Calculated properties

When cleavage fracture on a (111) plane decorated with Zn_Rh substitutional defects in elemental rhodium (Fm3̄m, no. 225) (4.0 Zn per nm² or 1 per 4 primitive cells of the plane, neutral cell, cut between atomic planes 2.19 Å apart) is calculated with r²SCAN (remark: r2SCAN probably overstates the clean faces' magnetism), the cohesive stress at a rigid separation of 0.25 Å is 27.6 GPa, the cohesive stress at a rigid separation of 0.45 Å is 32.7 GPa, the cohesive stress at a rigid separation of 0.65 Å is 30.9 GPa, the cohesive stress at a rigid separation of 0.9 Å is 25.5 GPa, the cohesive stress at a rigid separation of 1.4 Å is 14.4 GPa and the cohesive stress at a rigid separation of 2.2 Å is 4.78 GPa. When decohesion at a (100) layer of interstitial carbon atoms in titanium(III) nitride (Fm3̄m, no. 225) (2.79 C per nm² or 1 per 4 primitive cells of the plane, neutral cell, cut between atomic planes 2.12 Å apart, with Ti and N outermost on both sides) is calculated with r²SCAN, the cohesive stress at a rigid separation of 2.2 Å is 2.19 GPa. We ran r²SCAN on cleavage on the (100) plane of Cu3Sn (Pmmn) (D0a structure, axes b < c < a, cut between atomic planes 1.35 Å apart, with Cu and Sn outermost on one side and Cu on the other) and found that its cohesive stress at a rigid separation of 1.4 Å is 10.2 GPa, its cohesive stress at a rigid separation of 1.9 Å is 6.06 GPa, its cohesive stress at a rigid separation of 2.6 Å is 2.29 GPa and its cohesive stress at a rigid separation of 3.6 Å is 0.64 GPa. When cleavage on the (10-10) plane of Si (P63/mmc) (hexagonal-diamond structure, cut between atomic planes 2.21 Å apart) is calculated with r²SCAN, the cohesive stress at a rigid separation of 0.15 Å is 12.4 GPa, the cohesive stress at a rigid separation of 0.3 Å is 19.2 GPa, the cohesive stress at a rigid separation of 0.45 Å is 22.5 GPa, the cohesive stress at a rigid separation of 0.6 Å is 23.5 GPa, the cohesive stress at a rigid separation of 0.8 Å is 22.6 GPa and the cohesive stress at a rigid separation of 1.05 Å is 18.5 GPa.